PET-OMAD-S (machine-learned potential) run on TaNbN2 (Pmm2) finished: volume = 11 Å³/atom
PBE run on beta-NaFeO2-type zinc germanium nitride finished: longest distance from Zn to its first shell of neighbours = 2.070 Å
PBEsol run on GaB₂N₂As (#156) finished: volume = 10 Å³/atom
PBEsol run on RhPtAl2 (P4/mmm), -2.25% biaxial strain in the (001) plane finished: density of states within about 0.2 eV of the Fermi level = 0.547 states/eV per atom, mean Fermi velocity = 4.659 10⁵ m/s, energy relative to the unstrained cell = 11.60 meV/atom, mean in-plane stress, positive in tension = -0.993 GPa
PBE run on AuBiS₂ (#156) finished: volume = 28 Å³/atom
PBE run on AgIn (P-6m2), +2.25% uniaxial strain along [11-20] finished: lowest optical phonon at the zone centre (negative if imaginary) = 64.37 cm⁻¹
HSE06@PBE run on LiAgTaNbO₆ (#146), +2% uniaxial strain along [1-100], other dimensions held finished: calculated smallest direct gap = 4.120 eV
PET-OMAD-S (machine-learned potential) run on Cu₆Al₅ (#15), +3% biaxial strain in the (001) plane finished: volume = 14 Å³/atom
r2SCAN run on Sn3SeTe2 (P-3m1) finished: lowest optical phonon at the zone centre (negative if imaginary) = -49.52 cm⁻¹
PBE run on Zr4Ti2NbMoSi8 (Cm), -1.6% uniaxial strain along [010] finished: calculated band gap = 0.0 eV
PBEsol run on InBN₂ (#156), on the lattice of GaBN2 (remark: without LO-TO splitting) finished: top optical phonon = 1395 cm-1
rev-vdW-DF2 run on Ge8SSe7 (Pm), -3% biaxial strain in the (001) plane finished: energy relative to the unstrained cell = 14.80 meV/atom, mean in-plane stress, positive in tension = -3.590 GPa
PBE run on LiNi₆Ge₄ (#166) finished: net moment = 0.0 μB/atom
HSE06@PBE run on ordered W₀.₅Mo₀.₅Se₂, nanosheet, +1.6% uniaxial strain along a shortest lattice vector finished: electron affinity = 3.3 eV
r²SCAN+rVV10 run on Re₂Se₄Cl₅ (#1) finished: volume = 27 Å³/atom
CHGNet 0.3.0 (machine-learned potential) run on half-Heusler ZrCoBi, +4.5% biaxial strain in the (110) plane finished: energy relative to the unstrained cell = 14.91 meV/atom, mean in-plane stress, positive in tension = 2.373 GPa